Formula & System & Functional & Remark & Result \\
\hline
InGaZnO₄ in a low-density amorphous state at 4.75 g/cm³ & O atom (bonded to 3 In and 1 Zn; 2.86 Å from the defect) at an O vacancy holding one H (charge -1; as H on metal; the missing O was bonded to 2 In and 1 Ga; nearest metals Ga at 1.7 Å, In at 2.6 Å, Ga at 3.2 Å, Zn at 3.3 Å and In at 3.5 Å) & DFT-r2SCAN & such values missed their lab check; a learned potential made the glass; it may ionize in a larger cell; metals trap two of the electrons, and in HSE06 such forms are almost never as stable as charge +1 & ¹⁷O quadrupolar coupling constant C_Q 2.35 MHz; quadrupolar asymmetry parameter ηQ 0.81 \\
non-crystalline In-Ga oxide of metal composition In:Ga = 3:1 & O atom (bonded to 3 Ga at 1.89 to 2.04 Å), pristine, quenched model 1 & HSE06 on r2SCAN geometries & such values missed their lab check; a learned potential made the glass & ¹⁷O quadrupolar coupling constant C_Q 3.41 MHz \\
amorphous In-Ga-Zn-O (In:Ga:Zn = 2:1:1) & O atom (bonded to 2 In and 1 Zn; to 3 In and 1 Ga without the defect; 1.69 Å from the defect) at an O vacancy holding two H (charge +2; as one H on metal and a hydroxyl; the missing O was bonded to 1 In, 1 Ga and 1 Zn; nearest metals Ga at 1.8 Å, Zn at 2.1 Å, In at 2.1 Å, Ga at 3.0 Å and Zn at 3.6 Å) & DFT-r2SCAN & such values missed their lab check; a learned potential made the glass; includes a lasting rearrangement of the glass & ¹⁷O quadrupolar coupling constant C_Q 1.97 MHz; quadrupolar asymmetry parameter ηQ 0.27 \\
amorphous In-Ga-Zn-O (In:Ga:Zn = 1:3:2) & O atom (bonded to 3 In and 1 Zn; 3.79 Å from the defect) at interstitial H (charge -1; as a hydroxyl; nearest metals Ga at 2.4 Å, Zn at 2.5 Å, In at 3.1 Å, Ga at 3.4 Å and Zn at 3.7 Å) & DFT-r2SCAN & such values missed their lab check; a learned potential made the glass; it may ionize in a larger cell; metals trap two of the electrons, and in HSE06 such forms are almost never as stable as charge +1 & ¹⁷O quadrupolar coupling constant C_Q 2.50 MHz; quadrupolar asymmetry parameter ηQ 0.86 \\